Calculated properties

When Mg on In2AsP(001) is calculated with r2SCAN with HSE06 band edges (remark: this method failed a lab check: a barrier's change between two contacts on one III–V crystal; this method failed a lab check: a barrier's change between two nitrides or other such compounds on Si or Ge), the electron barrier is -0.25 eV and the hole barrier is 1.00 eV.
We ran r2SCAN+rVV10 with HSE06 band edges on rhombohedral Al2O3(01-12)/orthorhombic AlGaN2(010) [wurtzite (10-10)] and found that its valence offset (film less substrate) is -1.56 eV and its conduction offset (film less substrate) is 2.25 eV.
We ran r2SCAN+rVV10 with HSE06 band edges on F-43m YNiBi(110) on I-42d ZnGeP2(110) and found that its valence offset (film less substrate) is 0.78 eV and its conduction offset (film less substrate) is -0.87 eV.
When the interface of SrZr0.25Ti0.75O3 with KNbO3 on a (001) PrScO3 substrate is calculated with a dielectric-dependent hybrid + spin-orbit coupling, the hole barrier from the first layer into the second is -0.166 eV, the calculated first layer's gap is 3.661 eV and the calculated second layer's gap is 2.821 eV.
We ran r2SCAN+rVV10 with HSE06 band edges on tetragonal Mo2N(001)/spinel ZnCr2O4(100) (remark: this method failed a lab check: a barrier's change between two metals on one substrate) and found that its electron barrier is 2.04 eV and its hole barrier is 2.22 eV.
When R32 Ni3Se2(10-11) on Fm-3m Ir(100) is calculated with r2SCAN+rVV10, the work of separation is 3.01 J/m², the shortest distance across is 2.42 Å and the contact potential is -1.10 eV.
We ran r2SCAN+rVV10 on I-42m Cu2HgSiTe4(110) on R-3m RbTbSe2(10-14) and found that its work of separation is 0.41 J/m², its shortest distance across is 2.33 Å and its interface dipole is 1.00 eV.
We ran r2SCAN+rVV10 on 1L BiOBr/Rh(111) and found that its unrelaxed work of separation is 0.626 J/m², its spacing is 2.556 Å, its work function of the contact is 5.230 eV and its change of vacuum level on adding the sheet is -0.733 eV.